PBE run on KLaHfNbO6 (F-43m, cubic), under 3 GPa pressure finished: density of states within about 0.2 eV of the Fermi level = 0.262 states/eV per atom
r²SCAN+rVV10 run on ordered Sn1.5Si0.5C (P3m1, trigonal), +2.4% equibiaxial strain in (0001), other strain components zero finished: density of states within about 0.2 eV of the Fermi level = 0.294 states/eV per atom, energy relative to the unstrained cell = 15.75 meV/atom, mean in-plane stress, positive in tension = 5.205 GPa
PBEsol run on RuRh2CoAl4 (P4mm, tetragonal), -2.25% equibiaxial strain in (001), other strain components zero finished: density of states within about 0.2 eV of the Fermi level = 0.278 states/eV per atom, energy relative to the unstrained cell = 21.12 meV/atom, mean in-plane stress, positive in tension = -12.34 GPa
PBEsol run on LaInN2 (P4/mmm, tetragonal), under 12 GPa pressure finished: density of states within about 0.2 eV of the Fermi level = 0.280 states/eV per atom
MS2 run on Cu2TeSe (P-6m2), -1% biaxial strain in the (0001) plane finished: density of states within about 0.2 eV of the Fermi level = 0.514 states/eV per atom, energy relative to the unstrained cell = 1.346 meV/atom, mean in-plane stress, positive in tension = -1.068 GPa
PBE run on ordered Zr0.5Ti0.5N (P4/mmm, tetragonal), biaxial ε∥ = -1.6%, (001) plane finished: density of states within about 0.2 eV of the Fermi level = 0.414 states/eV per atom, mean Fermi velocity = 7.303 10⁵ m/s, energy relative to the unstrained cell = 11.67 meV/atom, mean in-plane stress, positive in tension = -10.97 GPa
revTPSS run on Pt4AgCuIn2 (P4/mmm, tetragonal) finished: density of states within about 0.2 eV of the Fermi level = 0.238 states/eV per atom
rSCAN run on CrP (chromium phosphide) (P63/mmc, hexagonal) finished: density of states within about 0.2 eV of the Fermi level = 0.528 states/eV per atom, mean Fermi velocity = 3.896 10⁵ m/s
PBE run on CaTiCd4Sb4 (P2/m), +2.4% uniaxial strain along [010] finished: density of states within about 0.2 eV of the Fermi level = 0.406 states/eV per atom, spin polarisation near the Fermi level = 69.25 %, largest spin moment on one atom = 1.782 μB
PBEsol run on BaPd2Sb2 (P4/mmm, tetragonal), biaxial ε∥ = +1%, (001) plane finished: density of states within about 0.2 eV of the Fermi level = 0.367 states/eV per atom, energy relative to the unstrained cell = 1.744 meV/atom, mean in-plane stress, positive in tension = 1.226 GPa
AM05 run on TiCrC2 (R-3m, rhombohedral), +1.5% equibiaxial strain in (11-20), other strain components zero finished: density of states within about 0.2 eV of the Fermi level = 0.479 states/eV per atom, mean Fermi velocity = 2.849 10⁵ m/s
PBE run on Pd3Ge2 (P-6m2, hexagonal), at the lattice parameters of Ni3Ge2 finished: density of states within about 0.2 eV of the Fermi level = 0.315 states/eV per atom
PBEsol run on Y2NiTiO6 (P4/mmm, tetragonal) (remark: not the ground state) finished: density of states within about 0.2 eV of the Fermi level = 0.188 states/eV per atom, spin polarisation near the Fermi level = 5.43 %
PBE run on InP (indium phosphide) (I4/mcm, tetragonal) finished: density of states within about 0.2 eV of the Fermi level = 0.600 states/eV per atom
PBE run on Ge5Sn (I-4m2, tetragonal), ε_[001] = -0.75%, uniaxial finished: density of states within about 0.2 eV of the Fermi level = 0.058 states/eV per atom, energy relative to the unstrained cell = 0.320 meV/atom, uniaxial stress, positive in tension = -0.523 GPa
rSCAN run on Hf2WSiC4 (P3m1), at 6 GPa finished: density of states within about 0.2 eV of the Fermi level = 0.365 states/eV per atom